Simulation summary

[r²SCAN+rVV10] sulvanite Cu3NbS4, neutral V_{Nb}, at the Nb-rich extreme: formation enthalpy = 6.13 eV